Simulation summary

Calculations on seifertite (silica) (at 8 GPa) with PET-MAD-S 1.6+D3(BJ) (machine-learned potential) yield a H − H(Pa-3) of -318.4 meV atom⁻¹.